Simulation summary

compound & symmetry & system & method & remark & K0 [GPa] \\
\hline
ordered Fe2In0.5Ga0.5N & P-6m2, #187 & - & DFT (r2SCAN) & doubtful & 165 \\
Sr2ZrAu3Sb4 (strontium zirconium gold antimonide) & P-4m2, #115 & in the unit cell of Sr2ZrPd3Sb4 & DFT (r2SCAN) & - & 96 \\
EuCu2Ga2 intermetallic & P4/nmm, #129 & - & DFT-PBEsol & - & 85 \\
Pd5Ag2Sb (palladium silver antimonide) & I4/mmm, #139 & - & PET-OMat-S (machine-learned potential) & - & 130 \\
HfZr2CrC4 & P-1 & P-1 order & MACE-MPA-0 (machine-learned potential) & - & 207 \\
Nb7Sn intermetallic & I4/mmm, #139 & - & DFT (r2SCAN) & - & 167 \\
MnNi10 & C2/m & - & PET-OMat-S (machine-learned potential) & - & 180 \\
Cu3AsSeS3 & Aem2, #39 & - & MACE-MPA-0 (machine-learned potential) & - & 60 \\
ZrCoNiZn intermetallic & F222, #22 & - & PET-OMat-S (machine-learned potential) & doubtful: it relaxed to a cell whose proportions differ from the given one's by over 8% & 142 \\
MgSc2GeO6 & P-6m2, #187 & - & SevenNet-0 (machine-learned potential) & - & 154 \\
BeZn2Te2Se & Cm, #8 & - & DFT-PBEsol & - & 57 \\
MgSc3Pt2 & P4/mmm & - & PET-OMat-S (machine-learned potential) & - & 84 \\
HfSn2GeO8 & Cmmm, #65 & - & MACE-MPA-0 (machine-learned potential) & - & 180 \\
SrMg2As2O8 & P-3, #147 & - & DFT-PBEsol & - & 74 \\
Ba3SiSe & Imma, #74 & - & DFT (r2SCAN) & - & 25 \\
YSc2GaN4 (yttrium scandium gallium nitride) & Cm, #8 & - & PET-OMat-S (machine-learned potential) & - & 162 \\
Hf2RuGe2 (hafnium ruthenium germanide) & P4/mbm, #127 & - & DFT-PBEsol & - & 177 \\
Nb8Al & I4/mmm & - & DFT-PBEsol & - & 176 \\
HgZn5S5Se & P3m1, #156 & - & DFT-PBEsol & - & 72 \\
Sr2PbS3 (strontium lead sulfide) & Immm, #71 & - & MACE-MPA-0 (machine-learned potential) & - & 48 \\
AuCu2Ag & I-4m2 & - & EAM (force field) & - & 133 \\
LiAlS2 (lithium aluminum sulfide) & I-42d, #122 & - & PET-OMat-S (machine-learned potential) & - & 46 \\
Ti3RuZn2 & P4/mmm & - & MACE-MPA-0 (machine-learned potential) & - & 134 \\
Ga6P4SbAs & C222 & on the lattice of In6P4SbAs & GFN1-xTB (tight binding) & - & 28 \\